Compound  Space group  Case  Functional  Remark  Effective mass of electrons [m_e]  measured
AlB5N6  P-62m  -  r2SCAN+D3(BJ)  doubtful  0.77  -
ZrTiO4  P2/c  -  r2SCAN meta-GGA  -  0.76  -
CSiO4  F-43m  -  DFT-LDA  -  0.75  -
ordered W0.5Mo0.5Se1.75Te0.25  P3m1  -  PBE+D3(BJ)  -  0.68  -
Ba2Sr2MoRuO8  Amm2  ε_biax = +1% in the (001) plane  DFT (PBE)  doubtful: the gap is so narrow that the bands may be inverted  0.65  -
ordered CdSe0.25Te0.75  Cm  ε_biax = -2.4% in the (100) plane  r2SCAN meta-GGA  -  0.10  -
InGa2N3  P3m1  -  PW91  doubtful: the differences between the cells may be largely numerical noise or rounding  0.09  -
Al3B3N5As  Amm2  -  DFT-LDA  -  0.44  -
LaLuAl2O6  P4/nbm  at the lattice parameters of LaBiAl2O6  r2SCAN meta-GGA  -  0.68  -
HfGeSi2O8  Imm2  (001) in-plane biaxial strain of +2%, no out-of-plane cell relaxation  DFT (PBEsol)  -  0.34  -
Sc3YAl2N6  Cm  -  DFT (PBEsol)  -  0.66  -
LaAlO3  I4/mcm  [110]–[001] shear strain: +1.5%  PW91  -  0.64  -
Mg2GaAl3O8  Cm  -0.75% uniaxial strain along [010]  PBEsol+D3  -  0.34  -
Ba2HfPbO6  P4/mmm  -  DFT (PBE)  doubtful: the gap is so narrow that the bands may be inverted  0.16  -
Ga4PAs3  P3m1  at 3 GPa  PW91  -  0.06  GaP0.25As0.75 (alloy, F-43m): electron mass = 0.15 m_e (5.7e+18 carriers per cm³, 300 K, n-type, reflectivity and Faraday rotation)
Ge2SbScS5  P3m1  -  DFT-LDA  -  0.74  -
ordered Rb0.5Na0.5LiO  Pmn21  uniaxial ε_[001] = +2.4%, ε_⊥ = 0  r2SCAN meta-GGA  -  0.49  -
ordered Cd0.25Zn0.75S0.5Se0.5  R3m  -  r2SCAN+D3(BJ)  -  0.15  -
ordered Sc0.5In0.5N  R-3m  uniaxial [0001] strain of +1.5%  DFT (PBE)  -  0.40  -
ZrTi3O8  P2  +0.8% uniaxial strain along [001]  DFT (PBEsol)  doubtful  3.83  -
MgGeO3  C2/m  -  r2SCAN+D3(BJ)  -  0.36  -
cubic ZrO2  -  under an applied pressure of 9 GPa  DFT (PBEsol)  -  0.73  -
GaBN2  P-4m2  -  r2SCAN+D4  -  0.46  -
TaSbO5  Amm2  -  LDA+U  -  0.45  -